Crystal & Symmetry & Case & Functional & Remark & Result \\
\hline
A15 elemental iron & Pm-3n & - & PBEsol+DMFT & - & largest lasting moment of a d shell in the paramagnet 1.863 μB; largest instantaneous moment of a d shell 2.411 μB \\
LaNiO$_{3}$ & R-3c & substitutional Ge on the Ni site, 1 in 8 & PBEsol+DMFT & - & largest lasting moment of a d shell in the paramagnet 1.518 μB; largest instantaneous moment of a d shell 1.690 μB \\
ZrTa$_{2}$MoSi$_{2}$ & Fmm2 & - & PBEsol+DMFT & - & largest lasting moment of a d shell in the paramagnet 0.145 μB; largest instantaneous moment of a d shell 1.776 μB; mass enhancement of the quasiparticles 1.050 \\
Li2O & Fm-3m & Mo substituting for Li, 1 in 32 & PBEsol+DMFT & - & largest lasting moment of a d shell in the paramagnet 4.424 μB; largest instantaneous moment of a d shell 4.488 μB \\
L12 FePd$_{3}$ & - & substitutional Zn on the Pd site, 1 in 24 & PBEsol+DMFT & - & largest lasting moment of a d shell in the paramagnet 2.995 μB; largest instantaneous moment of a d shell 3.098 μB \\
Cu2Sb-type manganese aluminum germanide & P4/nmm & substitutional Ga on the Al site, 1 in 8 & PBEsol+DMFT & - & largest lasting moment of a d shell in the paramagnet 2.145 μB; largest instantaneous moment of a d shell 2.707 μB \\
4H-carborundum & - & substitutional Ti on the Si site (site 1 of 2), 25% Ti & PBEsol+DMFT & - & largest lasting moment of a d shell in the paramagnet 0.033 μB; largest instantaneous moment of a d shell 1.463 μB \\
SrMoNiP$_{2}$ & I-4m2 & - & PBEsol+DMFT & - & largest lasting moment of a d shell in the paramagnet 0.154 μB; largest instantaneous moment of a d shell 1.745 μB \\
CaYNi$_{2}$As$_{2}$ & P-3m1 & substitutional La on the Ca site, 1 in 4 & PBEsol+DMFT & - & largest lasting moment of a d shell in the paramagnet 0.061 μB; largest instantaneous moment of a d shell 0.956 μB \\
TiCu$_{8}$ & I4/mmm & - & PBEsol+DMFT & - & largest lasting moment of a d shell in the paramagnet 0.400 μB; largest instantaneous moment of a d shell 1.693 μB; mass enhancement of the quasiparticles 1.164 \\
FePdNi$_{4}$ & C2/m & - & PBEsol+DMFT & - & largest lasting moment of a d shell in the paramagnet 2.612 μB; largest instantaneous moment of a d shell 2.813 μB \\
MgNi$_{9}$Sb$_{2}$ & P4/mmm & - & PBEsol+DMFT & - & largest lasting moment of a d shell in the paramagnet 0.246 μB; largest instantaneous moment of a d shell 0.985 μB \\
CoPd(10-10) surface & P-3m1 & 4.6 Å film & PBEsol+DMFT & - & largest lasting moment of a d shell in the paramagnet 1.621 μB; largest instantaneous moment of a d shell 1.899 μB; mass enhancement of the quasiparticles 4.078 \\
MoBiF6 & R-3 & neutral Bi-on-Mo antisite, 32-atom cell & PBEsol+DMFT & - & largest lasting moment of a d shell in the paramagnet 2.878 μB; largest instantaneous moment of a d shell 2.970 μB \\
Ti$_{2}$NiAl$_{3}$ & - & (10-10)-oriented film, about 9 Å thick (on the ordered crystal's own axes) & PBEsol+DMFT & - & largest lasting moment of a d shell in the paramagnet 0.439 μB; largest instantaneous moment of a d shell 1.710 μB; mass enhancement of the quasiparticles 1.326 \\
BaMnFeAs$_{2}$ & I-4m2 & substitutional Cd on the Mn site, 1 in 5 & PBEsol+DMFT & - & largest lasting moment of a d shell in the paramagnet 3.493 μB; largest instantaneous moment of a d shell 3.669 μB \\
brownmillerite-type Sr$_{2}$MnGaO$_{5}$ & - & neutral Ga self-interstitial, 36-atom cell & PBEsol+DMFT & - & largest lasting moment of a d shell in the paramagnet 4.595 μB; largest instantaneous moment of a d shell 4.640 μB \\
Ni$_{3}$W & Pm-3m & - & PBEsol+DMFT & - & largest lasting moment of a d shell in the paramagnet 0.140 μB; largest instantaneous moment of a d shell 1.066 μB; mass enhancement of the quasiparticles 1.215 \\
Mg$_{3}$HfCo$_{8}$ & P3m1 & neutral Co vacancy (site 1 of 4), 36-atom cell & PBEsol+DMFT & - & largest lasting moment of a d shell in the paramagnet 0.555 μB; largest instantaneous moment of a d shell 1.496 μB \\
Ru$_{2}$Al$_{3}$ & I4/mmm & substitutional Pt on the Al site (next to 6 Al and 8 Ru), 3.7% Pt & PBEsol+DMFT & - & largest lasting moment of a d shell in the paramagnet 0.050 μB; largest instantaneous moment of a d shell 1.398 μB \\
Mn$_{3}$Cu$_{4}$Ge$_{2}$ & P-62m & - & PBEsol+DMFT & - & largest lasting moment of a d shell in the paramagnet 2.955 μB; largest instantaneous moment of a d shell 3.235 μB \\
Co$_{2}$NiGa$_{3}$ & P-3m1 & - & PBEsol+DMFT & - & largest lasting moment of a d shell in the paramagnet 0.413 μB; largest instantaneous moment of a d shell 1.385 μB; mass enhancement of the quasiparticles 1.542 \\
sillimanite (Al$_{2}$SiO$_{5}$) & Pnma & substitutional Cu on the Al site (6-fold site), 1 in 8 & PBEsol+DMFT & - & largest lasting moment of a d shell in the paramagnet 1.596 μB; largest instantaneous moment of a d shell 1.681 μB \\
Cu$_{3}$Nb$_{2}$O$_{8}$ & P-1 & - & PBEsol+DMFT & not the ground state & largest lasting moment of a d shell in the paramagnet 0.926 μB; largest instantaneous moment of a d shell 0.978 μB \\